Calculated properties

Formula, System, Theory, Result
gallium arsenide (GaAs), "pair made of S substituting for As and an As-on-Ga antisite (S(As)–As(Ga)), trigonal C_3v center, charge q = +1", HSE06 at r2SCAN's lattice, average distance between the defect S and its 3 neighbouring Ga atoms in a supercell of 64 lattice sites sampled at a single k-point 2.352 Å
gallium nitride (GaN), "pair made of a Ga monovacancy and S substituting for N (V(Ga)–S(N)), defect charge -1, near-Cs geometry, strictly C1", r2SCAN meta-GGA, average distance between the defect S atom and 3 neighboring Ga atoms 2.255 Å; total spin moment m_spin 1 μ_B